Calculated properties

In₃Ga₃P₂As₄ (Cm) by HSE06 -> calculated E_gap 0.78 eV
GaSb (Cmcm) by PBEsol -> average volume per atom 22.6 Å3/atom
Sn2S3Se (P3m1), at 0.5 GPa by PET-OMAD-S+D3(BJ) (machine-learned potential) -> average volume per atom 21.5 Å3/atom
Ba₂AgSi₃ (Fddd), +1.2% strain applied along the [001] axis by PBE -> total energy per atom referenced to zero strain 0.851 meV/atom, σ (uniaxial, tension positive) 0.884 GPa
HfZr2O6 (C2), on the lattice of HfTi2O6 by PBEsol -> mean nearest-neighbour distance 1.944 Å, avg. NN distance at the Zr site (4 neighbors) 1.955 Å
α-zirconium by PBEsol -> lowest optical phonon frequency at Γ (imaginary shown as negative) 68.15 cm^-1
Ca₂AsCl (P3m1) by PBEsol -> static dielectric constant κ 9.9
Sn4S2SeTe (C2/m) by r2SCAN -> unit cell dimension a 14.09 Å, b-axis lattice constant 4.249 Å, cell length c 7.324 Å, density 5.725 g/cm^3, mean nearest-neighbour distance 2.922 Å, interaxial angle β in the conventional cell 99.59 °
ordered InSe₀.₇₅S₀.₂₅ (P3m1), under biaxial strain of +1% in the (0001) plane by PBE0@PBE -> calculated smallest direct gap 1.529 eV
HoFeIr₂C₂ (P6̄2m) by PBE -> unit cell dimension a 8.468 Å, cell length c 3.549 Å
RuNiSi₂ (P4/mmm) by PBEsol (remark: without LO-TO splitting) -> highest phonon wavenumber at q = 0 (without LO–TO splitting) 450 cm^-1
ordered Hf₀.₇₅Zr₀.₂₅S₂ (C2/m) by PET-OMat-S+D3(BJ) (machine-learned potential) -> average volume per atom 21.6 Å3/atom
Ti₃MoAl₈ (Amm2) by EAM (force field) -> VRH shear modulus G 21.65 GPa, Hill-averaged Young's modulus 57.67 GPa, isotropic Poisson ratio (VRH) 0.332, aggregate compressional wave velocity VP 4.824 km s⁻¹, isotropic aggregate VS 2.421 km s⁻¹, Debye temperature from elastic wave velocities 314.0 K
zinc-blende gallium monophosphide (F4̄3m), +2.4% biaxial (001) strain at constant perpendicular cell length by PBE -> hole effective mass (harmonic mean over directions) 0.167 m0, total energy per atom referenced to zero strain 11.93 meV/atom, average in-plane stress (tensile positive) 3.809 GPa; vs measured: unstrained GaP (sphalerite, F-43m): hole mass 0.67 m_e
Ba₂ScNbO₆ (Pmm2), under biaxial strain of -1.2% in the (010) plane by PBEsol (remark: doubtful) -> minimum first-shell distance around O 1.896 Å
ordered CdS₀.₂₅Se₀.₅Te₀.₂₅ (Pm), -1.5% strain applied along the [010] axis by HSE06@PBE -> calculated smallest direct gap 0.882 eV